First-principles data

With r2SCAN shifted to the HSE06 gap, we obtain for Na2LiSc3Se6 (C2/m, #12) a refractive index at 589 nm normal to the ab plane of 2.54, a refractive index along the b axis at 589 nm of 2.85 and a real part of the refractive index for E ∥ a at 589 nm of 2.85.
With r2SCAN+rVV10 shifted to the HSE06 gap, we obtain for Na2CdSnSe4 (I-4) a n(E ⊥ c) at 589 nm of 2.48 and a nc(589 nm) of 2.45.